Task: estimate the r2SCAN+rVV10 result for Li in an interstitial position in antimonselite (diantimony triselenide) (remark: this charge state isn't settled).
Answer: net atomic charge of Li from Bader analysis, defect charge state -1 0.87 e